Calculated properties

[r2SCAN+U+rVV10] NaNi2CoO4 [Cmmm, no. 65]: volume per atom = 9.1 Å³ per atom